Q: What does GLLB-SC give for BaSrHf2O6 [P4/mmm]?
A: The effective mass of electrons is 0.56 m_e.

Q: What does MACE-MPA-0 (machine-learned potential) give for PdFePtNi$_9$ [P4mm]?
A: The ΔE$_f$ is -0.04 eV atom⁻¹.

Q: What does WC give for RbAgI$_2$ [P$\bar{3}$m1] (at a pressure of 1 GPa)?
A: The lowest q = 0 optical phonon frequency ν$_{opt}$ (minus sign if imaginary) is 61.37 1/cm.

Q: What does PBE give for Co$_2$Cu [I4/mcm] (at a pressure of 3 GPa)?
A: The lattice constant a is 5.566 angstrom, the c-axis length is 4.530 angstrom, the density ρ is 8.586 g cm⁻³, the average nearest-neighbor distance ⟨d$_{NN}$⟩ is 2.240 angstrom, the shortest bond length from Co to its first coordination sphere is 2.228 angstrom and the largest Co–ligand distance in the first coordination shell is 2.426 angstrom.

Q: What does LDA give for Na$_2$GeO$_3$ [Cmc2$_1$] (remark: doubtful: it includes the strain energy of another functional's geometry)?
A: The ΔE$_f$ is -2.02 eV atom⁻¹.

Q: What does MACE-MPA-0 (machine-learned potential) give for Mg2Sn2SiO8 [C2/m]?
A: The lowest q = 0 optical phonon frequency ν$_{opt}$ (minus sign if imaginary) is -163.6 1/cm.

Task: estimate the HSE06@PBE result for NaLiMg$_2$F$_6$ [Amm2] (-1% (100) biaxial strain).
Answer: theoretical energy band gap 9.57 eV

Q: What does LDA give for Rb$_4$HgP$_2$ [R$\bar{3}$m] (with the lattice vectors of K$_4$HgP$_2$)?
A: The directional harmonic mean hole mass ⟨1/m$_h$*⟩⁻¹ is 1.367 m_e.

Task: estimate the PBE result for GaAl3O6 [R3] (+1.2% biaxial strain in the (0001) plane).
Answer: perpendicular strain ε$_⊥$ along the (0001) normal -0.624 %

Q: What does PBEsol give for full-Heusler Co$_2$MnGa (at a pressure of 8 GPa)?
A: The lattice constant a is 5.570 angstrom, the density ρ is 9.323 g cm⁻³, the average nearest-neighbor distance ⟨d$_{NN}$⟩ is 2.412 angstrom, the shortest bond length from Mn to its first coordination sphere is 2.412 angstrom, the largest Mn–ligand distance in the first coordination shell is 2.412 angstrom and the change in cell volume is -3.322 %.
Experimentally, Co2MnGa (L21, Fm-3m) at ambient pressure has a = 5.77 Å (298 K).

Q: What does PBEsol give for Zr$_3$N$_2$O$_3$ [Cmc2$_1$]?
A: The ΔE$_f$ is -2.68 eV atom⁻¹.

Task: estimate the PBE result for hexagonal K$_3$Sb.
Answer: theoretical minimum vertical band gap 0.452 eV
Experiment gives it a band gap of 1.1 eV (hexagonal, Na3As type, n-type).